Computed values

With RPBE, we obtain for diffusion of the Al vacancy along the Σ5 (310)[001] symmetric tilt grain boundary in CsCl-type RuAl (remark: not checked against measurements; not relaxed in its magnetic state) a lowest-direction migration energy relative to bulk of -2.18 eV and a migration barrier in the easiest direction minus the bulk's, plus the segregation energy of -3.29 eV.
With r²SCAN, we obtain for diffusion of the Al interstitial or interstitialcy along the Σ5 (210)[001] symmetric tilt grain boundary in diamond-cubic Si (charge state q = +1) (remark: not checked against measurements; no finite-size charge correction; not relaxed in its magnetic state) a lowest-direction migration energy relative to bulk of -0.60 eV.